First-principles data

BaAs2O6 in C2/c by HSE06 -> computed minimum vertical gap between the valence and conduction bands 5.00 eV, computed band gap with SOC 5.00 eV